When bis(cyclopentadienyl)ruthenium adsorbed on a-Ta2O5 (4.7 OH/nm²) (in-plane cell area 1.27 nm², pressure of the gas 10 Pa) is calculated with transition-state theory on r2SCAN+rVV10 (remark: not checked against measurements; one patch of a glass that a learned potential made; the slab has a lower form), the log10 θeq of the intact molecule at 250 °C, neglecting reactions is -2.6.